Relaxed structures from a DFT study of a Si vacancy near the interface of HfO2/SiO2 on Si(110)

They can include metastable forms and reference structures, such as a clean host or a free molecule. Learned potentials proposed many of the starting structures, and made any amorphous part.

A periodic cell (H8Hf68O260Si243, charge +1, net moment 1 μB), relaxed in HSE06:
579
Lattice="10.8885 11.549 0 -10.8885 11.549 0 -0.6497 0.8591 35.8661" pbc="T T T"
Si 2.496 5.881 0.081
Si 6.781 8.046 0.233
Si 2.569 9.9 0.228
Si 2.416 17.429 0.18
Si 1.245 7.921 0.289
Si -4.125 7.981 0.311
Si -8.33 9.888 0.256
Si -4.091 15.536 0.35
Si -2.846 17.584 0.283
Si 1.187 19.485 0.329
Si -2.802 6.012 0.352
Si -2.968 10.06 0.354
Si 7.973 10.098 0.362
Si 6.811 15.551 0.415
Si -4.373 11.964 0.545
Si -2.756 13.622 0.517
Si -8.266 13.722 0.511
Si 2.629 13.717 0.489
Si 1.203 4.021 0.64
Si -9.618 11.814 0.595
Si 1.262 11.811 0.555
Si 6.6 12 0.589
Si 8.225 13.692 0.612
Si 1.134 15.513 0.551
Si 4.116 6 1.808
Si 5.366 7.96 2.135
Si 3.938 17.532 2.096
Si -5.567 7.924 2.204
Si -0.142 7.928 2.241
Si -6.988 9.817 2.234
Si 3.927 9.831 2.19
Si -1.479 5.981 2.348
Si -1.541 9.901 2.292
Si -5.498 15.626 2.271
Si 5.371 15.645 2.307
Si -1.54 17.559 2.283
Si -0.147 19.497 2.299
Si -1.535 21.439 2.307
Si -5.697 11.773 2.42
Si -0.1 11.758 2.446
Si 5.22 11.792 2.419
Si -1.442 13.68 2.428
Si -6.932 13.759 2.417
Si 3.955 13.751 2.405
Si -0.091 0.222 2.486
Si -1.289 2.238 2.521
Si -0.179 15.633 2.451
Si 0.079 4.223 2.662
Si 2.6 17.558 4.124
Si -2.862 6.01 4.241
Si -4.261 7.898 4.181
Si 6.585 7.879 4.155
Si 0.97 8.231 4.247
Si -8.306 9.83 4.212
Si -2.885 9.812 4.221
Si 2.634 9.845 4.185
Si 7.982 9.803 4.228
Si -4.235 15.639 4.24
Si -2.88 17.555 4.211
Si 1.201 19.469 4.223
Si -4.238 11.743 4.254
Si -9.617 11.791 4.335
Si 1.237 11.767 4.312
Si 6.678 11.758 4.255
Si -2.904 13.683 4.263
Si 2.559 13.731 4.284
Si 8.037 13.703 4.276
Si -8.295 13.776 4.33
Si 6.681 15.631 4.253
Si 1.21 15.659 4.316
Si 1.526 4.332 4.616
Si 3.591 5.754 5.984
Si 5.084 7.74 5.981
Si -5.604 7.877 6.112
Si -6.95 9.794 6.141
Si 3.941 9.791 6.137
Si 5.296 11.739 6.147
Si -5.657 15.588 6.121
Si 5.292 15.604 6.148
Si -1.536 17.544 6.14
Si 3.918 17.517 6.103
Si -1.539 21.356 6.148
Si -1.491 2.142 6.2
Si -1.533 5.964 6.175
Si -0.176 7.881 6.232
Si -1.542 9.84 6.159
Si -5.586 11.704 6.169
Si 10.724 11.742 6.173
Si -0.165 11.754 6.173
Si -6.926 13.627 6.203
Si -1.527 13.691 6.181
Si 3.94 13.674 6.171
Si -0.167 15.626 6.223
Si -0.15 19.447 6.154
Si -0.116 4.08 6.293
Si 6.491 7.817 7.941
Si -4.284 7.878 8.046
Si 7.905 9.755 8.021
Si -9.672 11.727 8.047
Si 1.225 11.746 8.04
Si -2.932 17.526 8.026
Si 2.534 5.915 8.1
Si -2.907 5.972 8.073
Si 1.243 7.896 8.102
Si -8.309 9.812 8.074
Si -2.916 9.793 8.093
Si 2.579 9.825 8.068
Si -4.249 11.74 8.084
Si 6.632 11.743 8.068
Si -8.323 13.661 8.101
Si -2.909 13.683 8.098
Si 2.571 13.682 8.082
Si 8.007 13.676 8.117
Si -4.289 15.606 8.051
Si 1.204 15.599 8.143
Si 6.633 15.588 8.078
Si 2.576 17.51 8.07
Si 1.221 19.445 8.066
Si 1.177 4.016 8.243
Si -1.481 5.982 9.93
Si 5.223 7.867 9.928
Si -0.206 11.728 9.866
Si -1.502 17.54 9.892
Si -1.592 21.326 9.945
Si -0.232 23.243 9.86
Si -1.509 2.096 10.04
Si 3.903 5.913 10.041
Si -5.651 7.877 9.963
Si -0.148 7.905 9.989
Si -6.988 9.814 10.038
Si -1.536 9.808 9.991
Si 3.904 9.819 10.03
Si -5.627 11.737 9.991
Si 5.259 11.748 9.977
Si -7.005 13.666 10.041
Si -1.502 13.673 10.008
Si 3.884 13.68 10.031
Si -5.598 15.561 10.005
Si 5.298 15.57 10.014
Si 3.905 17.473 10.036
Si -0.16 19.454 9.96
Si -0.197 4.043 10.139
Si -0.179 15.619 10.063
Si -9.8 11.706 11.744
Si 1.108 11.727 11.749
Si -2.815 5.992 11.812
Si -4.196 7.871 11.786
Si 6.681 7.865 11.755
Si 2.35 13.713 11.849
Si -4.046 15.561 11.796
Si 6.845 15.563 11.807
Si -2.82 17.539 11.787
Si 1.237 7.854 11.886
Si -2.864 9.814 11.944
Si 8.009 9.808 11.926
Si -4.226 11.758 11.861
Si 6.644 11.752 11.858
Si -8.547 13.692 11.855
Si 1.221 19.404 11.869
Si 2.527 5.922 11.993
Si -8.39 9.829 11.965
Si 2.504 9.836 11.961
Si -2.793 13.599 11.974
Si 8.078 13.588 11.993
Si 2.528 17.481 11.984
Si 1.01 15.614 12.119
Si 1.017 4.05 12.163
Si -5.534 15.636 13.515
Si 5.356 15.645 13.523
Si -5.751 11.971 13.603
Si 5.126 11.974 13.606
Si -7.07 13.876 13.593
Si 3.819 13.889 13.594
Si -5.521 8.002 13.678
Si 5.365 7.998 13.66
Si -6.811 9.912 13.736
Si 4.078 9.911 13.739
Si -0.147 11.706 13.696
Si -0.156 23.25 13.696
Si -1.619 5.982 13.811
Si 4.063 5.995 13.794
Si -0.09 7.77 13.79
Si -1.407 9.678 13.84
Si -1.63 17.534 13.791
Si 4.056 17.55 13.796
Si -0.099 19.319 13.777
Si -1.419 21.224 13.827
Si -1.689 1.886 14.114
Si -1.681 13.441 14.104
Si -0.466 15.534 14.14
Si -0.462 3.975 14.161
O -9.68 11.858 14.658
O 1.218 11.862 14.658
H -2.607 6.196 14.903
O 6.347 8.331 14.93
H -5.043 12.218 14.86
H 5.849 12.227 14.852
H -2.625 17.743 14.879
O -4.549 8.337 14.954
O -7.609 14.323 15.117
O 3.277 14.332 15.117
O 0.822 7.785 15.186
O -5.268 15.489 15.178
O 5.617 15.502 15.187
O 0.81 19.336 15.175
O 3.504 5.464 15.28
O -2.152 9.322 15.27
O 3.496 17.02 15.282
O -2.157 20.872 15.262
O -7.054 9.692 15.358
O 3.838 9.673 15.36
O -2.656 13.019 15.387
O 8.226 13.014 15.397
O 0.224 15.776 15.642
O 0.231 4.215 15.659
Si -6.788 15.569 15.836
Si 4.096 15.578 15.839
Si -3.628 9.226 15.932
Si 7.255 9.221 15.921
O -4.043 10.789 16.102
O 6.835 10.782 16.099
Si -9.654 11.525 16.228
Si 1.246 11.526 16.227
O 0.424 10.141 16.352
O 0.413 21.689 16.353
Si 0.908 8.612 16.562
Si -3.274 12.13 16.623
Si 7.605 12.12 16.627
Si 0.9 20.16 16.554
Si -7.468 9.895 16.885
Si 3.43 9.892 16.887
O -8.211 11.336 16.91
O 2.693 11.336 16.902
O -10.396 12.684 17.007
O 0.506 12.683 17.009
Si -0.148 4.49 17.196
O 2.399 8.668 17.184
Si -0.151 16.041 17.183
O 2.393 20.215 17.172
O -1.502 5.371 17.349
O -3.713 8.489 17.346
O 7.164 8.48 17.334
O -1.509 16.917 17.343
O -6.845 15.458 17.421
O 4.039 15.464 17.424
O -4.353 12.965 17.519
O 6.528 12.955 17.525
O -2.098 11.65 17.627
O 8.78 11.636 17.629
O -0.071 8.03 17.675
O -0.075 19.575 17.669
O -0.479 3.153 18.031
O 1.041 5.25 17.987
O -0.476 14.701 18.015
O 1.034 16.8 17.979
O -6.387 9.908 18.085
O 4.508 9.909 18.089
Si 0.473 1.918 18.395
Si 0.477 13.471 18.393
O -3.844 5.887 18.637
O -3.848 17.433 18.635
Si -2.256 5.752 18.705
Si -2.26 17.298 18.7
O -8.96 13.853 18.999
O 1.931 13.86 19.001
Si -4.372 13.354 19.101
Si 6.514 13.351 19.106
O -1.917 18.873 19.148
O -1.912 7.326 19.156
Hf -4.038 7.938 19.18
Si -0.416 8.002 19.232
Hf -4.042 19.483 19.173
Si -0.42 19.547 19.225
O -3.587 14.72 19.332
O 7.299 14.718 19.333
Hf -7.24 15.263 19.34
Hf 3.649 15.265 19.343
Hf -1.767 11.135 19.486
Hf 9.117 11.13 19.488
O -0.109 1.004 19.632
Si 1.239 5.542 19.591
Si -6.666 9.485 19.648
Si 4.221 9.484 19.65
O -0.107 12.559 19.631
Si 1.235 17.087 19.584
O -6.116 7.911 19.665
O 4.769 7.909 19.662
O -5.879 13.606 19.742
O 5.008 13.605 19.748
O 2.825 5.567 19.816
O 2.819 17.112 19.81
O -3.169 9.626 19.871
O 7.713 9.622 19.867
O 0.584 6.985 19.975
O -0.514 9.441 19.961
O -3.621 12.167 19.958
O 7.266 12.164 19.964
O 0.579 18.53 19.97
O -0.519 20.984 19.959
O -1.901 4.983 20.083
O -8.153 9.805 20.131
O 2.734 9.806 20.131
O -1.904 16.535 20.081
O 0.567 4.373 20.469
O 0.561 15.921 20.466
O -5.878 16.331 20.498
O 5.012 16.336 20.5
Hf -3.9 4.553 20.72
O -5.646 10.136 20.713
O 5.237 10.13 20.721
Hf -3.901 16.102 20.719
O -4.19 6.724 21.007
O -4.195 18.272 21.006
Hf -9.278 13.003 21.062
Hf 1.611 13.007 21.064
O -7.892 14.493 21.119
O 2.998 14.495 21.123
Hf 4.487 6.645 21.416
Hf 4.49 18.197 21.42
O -1.854 11.293 21.523
O 9.032 11.284 21.524
Hf -3.972 10.768 21.591
Hf 6.913 10.762 21.594
O -7.716 12.029 21.794
O 3.173 12.031 21.797
Hf -0.797 4.657 21.921
Hf -0.798 16.218 21.92
O 3.091 7.97 22.022
O -10.169 11.198 21.981
O 0.721 11.2 21.982
Hf -6.299 13.651 21.97
Hf 4.589 13.652 21.976
O 3.091 19.52 22.024
O -1.344 7.459 22.094
Hf -8.405 9.997 22.142
Hf 2.486 9.998 22.142
O -4.501 14.612 22.056
O 6.388 14.612 22.056
O -1.347 18.995 22.095
Hf -0.895 9.441 22.229
Hf -0.899 20.979 22.226
O -2.814 5.032 22.514
O -2.82 16.58 22.515
O -3.099 9.215 22.586
O -5.23 12.008 22.621
O 5.658 12.006 22.622
O -3.099 20.757 22.585
O -1.446 2.879 22.696
O -1.443 14.438 22.698
O 1.009 2.157 22.81
O 3.396 5.579 22.786
Hf -3.152 7.129 22.803
O 1.011 13.708 22.813
O 3.397 17.132 22.788
Hf -3.158 18.672 22.808
O 0.948 8.784 22.94
O 0.945 20.33 22.938
O 0.512 5.553 22.982
O 0.518 17.102 22.982
O -5.282 7.398 23.097
O 5.604 7.394 23.1
Hf -0.753 12.435 23.233
Hf 10.136 12.427 23.231
Hf 1.779 6.977 23.445
Hf 1.78 18.527 23.448
O -7.131 14.442 23.709
O 3.753 14.448 23.712
Hf -3.315 14.458 23.749
Hf 7.573 14.45 23.747
O -7.105 10.019 23.758
O 3.782 10.016 23.762
O -1.098 10.5 23.888
O -2.658 12.532 23.877
O 8.231 12.523 23.882
O -1.098 22.04 23.885
O 5.975 16.234 24.447
O -4.908 16.232 24.451
Hf -6.874 16.39 24.523
Hf 4.011 16.392 24.526
Hf -6.011 8.49 24.616
Hf 4.877 8.486 24.619
O -4.609 10.123 24.628
O 6.279 10.119 24.624
Hf -5.923 11.677 24.568
Hf 4.967 11.672 24.571
O -2.557 6.723 24.745
Hf -8.979 13.847 24.723
Hf 1.909 13.852 24.726
O 3.332 7.104 24.829
O -4.835 13.418 24.805
O 6.047 13.419 24.796
O -2.557 18.268 24.751
O 3.332 18.658 24.831
O -10.692 12.7 25
O 0.195 12.709 25.002
O -7.76 12.328 25.246
O 3.131 12.332 25.248
O 2.094 4.278 25.259
O 2.088 15.831 25.263
O 0.692 6.808 25.354
Hf -2.614 10.538 25.406
Hf 8.275 10.534 25.403
O 0.687 18.354 25.359
O -2.945 3.518 25.643
O -2.938 15.066 25.648
Hf -3.744 5.447 26.004
O -5.027 7.086 25.995
O -1.202 9.201 25.988
Hf -3.741 16.991 26.015
O -5.026 18.631 25.999
O -1.198 20.752 25.991
Hf -1.09 7.327 26.108
Hf -1.092 18.878 26.116
O -1.993 12.025 26.465
O 8.896 12.015 26.47
O -6.388 9.226 26.587
O 4.503 9.225 26.594
O -5.648 11.802 26.628
O 5.25 11.806 26.631
O 3.901 5.41 26.65
Hf -4.439 13.888 26.746
Hf 6.436 13.902 26.737
O 3.893 16.963 26.653
Hf 1.761 5.681 26.792
Hf 1.756 17.231 26.798
O -9.286 13.602 26.87
O 1.601 13.607 26.877
Hf -10.987 12.069 27.041
Hf -0.099 12.082 27.042
O 7.358 9.85 27.069
O -3.526 9.865 27.081
O -6.473 14.107 27.209
O 4.405 14.118 27.203
O -2.303 6.136 27.316
O -2.303 17.685 27.327
O -9.157 10.836 27.37
O 1.731 10.843 27.358
Hf -7.639 12.351 27.399
Hf 3.25 12.356 27.398
O -4.651 15.816 27.413
O 6.226 15.831 27.402
Hf -6.433 7.337 27.456
Hf 4.46 7.335 27.461
O 0.149 4.684 27.554
O 2.446 7.543 27.605
O 0.147 16.234 27.573
O 2.442 19.095 27.607
Hf -5.182 10.209 27.904
Hf 5.713 10.204 27.909
O -0.129 7.427 27.975
O -0.13 18.976 27.983
Hf 1.12 9.051 28.252
Hf 1.12 20.594 28.272
Hf -6.488 15.734 28.422
Hf 4.4 15.74 28.428
O -0.418 1.759 28.472
O 2.462 4.56 28.464
O -0.492 10.466 28.482
O -4.049 13.145 28.506
O 6.822 13.203 28.512
O -0.422 13.32 28.475
O 2.462 16.113 28.471
O -0.493 22.009 28.493
Hf 1.041 3.051 28.676
Hf 1.04 14.608 28.69
O -5.553 8.508 28.929
O 5.346 8.503 28.939
Hf -1.116 5.683 28.963
O -6.608 11.433 29.005
O 4.286 11.439 29.002
Hf -1.115 17.236 28.98
O -5.981 17.611 29.03
O 4.903 17.618 29.032
O -8.254 13.387 29.251
O 2.636 13.392 29.254
O 8.036 11.301 29.646
O -2.624 4.62 29.712
O -2.817 11.291 29.71
O -2.627 16.182 29.733
Si -1.39 22.198 29.838
Si -1.341 10.662 29.857
Si -3.569 12.699 29.97
Si 7.311 12.714 29.956
O 0.193 4.344 30.108
O 1.759 9.009 30.054
O 0.198 15.897 30.137
O 1.747 20.521 30.08
O -6.211 14.842 30.327
O 4.671 14.855 30.342
O -1.697 20.734 30.344
O -1.585 9.202 30.409
O -1.169 6.745 30.636
Hf -5.52 7.244 30.628
Hf 5.358 7.224 30.635
Hf -6.786 12.688 30.574
Hf 4.108 12.694 30.568
O 8.342 13.741 30.628
O -2.56 13.751 30.636
O -1.157 18.306 30.649
O -0.424 11.525 30.863
O -4.862 12.455 30.898
O 6.03 12.466 30.898
O -0.509 23.038 30.893
O -3.659 7.618 31.013
Si -2.705 3.745 31.055
Si -2.716 15.302 31.073
O -3.672 19.104 31.066
Si -2.093 7.918 31.212
Si -2.111 19.461 31.215
O -6.887 8.411 31.38
O 3.98 8.385 31.381
Si 2.39 8.509 31.47
Si 2.41 20.051 31.494
O 0.442 2.315 31.614
Si 0.059 3.895 31.672
O 0.444 13.887 31.672
Si 0.056 15.466 31.709
Si -5.696 15.602 31.717
Si 5.211 15.616 31.723
O -6.063 17.145 31.705
O 4.864 17.164 31.709
O 1.737 7.075 31.851
O -4.099 15.464 31.881
O 6.807 15.462 31.869
O 1.813 18.606 31.916
O -1.485 4.085 32.091
O -7.597 11.796 32.124
O 3.301 11.797 32.114
Si -11.112 12.465 32.126
Si -0.199 12.465 32.135
O -1.497 15.64 32.112
O 1.117 4.662 32.618
O 2.007 9.526 32.656
O 1.103 16.231 32.671
O 2.011 21.073 32.669
O -1.905 8.29 32.779
O -6.452 14.676 32.84
O -1.883 19.894 32.76
O -1.588 12.656 32.938
O 4.477 14.706 32.87
O 9.309 12.74 32.961
Si 1.285 6.2 33.116
Si -8.607 11.043 33.132
Si 2.296 11.041 33.122
O -10.032 11.79 33.102
O 0.875 11.797 33.123
Si 1.306 17.764 33.182
O -0.166 6.591 33.687
O -0.152 18.201 33.691
Si -1.283 7.659 34.098
Si -1.288 19.251 34.09
O 2.307 6.425 34.372
Si -1.902 12.716 34.508
Si 9.027 12.785 34.539
Si -6.511 14.638 34.462
Si 4.437 14.671 34.491
O 2.291 17.975 34.479
O -8.145 10.964 34.701
O 2.776 10.96 34.686
O -2.422 6.889 34.944
H 5.237 8.891 34.904
O -2.68 11.35 34.929
O 8.252 11.415 34.943
O -2.725 14.052 34.927
O -2.44 18.451 34.894
H -5.645 8.768 34.966
O -0.587 8.819 34.996
O -5.835 13.27 35.027
O 8.228 14.122 35.007
O -8.045 14.658 34.972
O 2.897 14.653 34.984
O -5.74 15.983 34.963
O 5.188 16.025 34.999
O -0.623 20.404 35.014
O 5.16 13.334 35.068
O -0.431 1.325 35.242
O -0.489 12.84 35.242
H -0.457 16.184 35.28
H -0.535 4.7 35.505
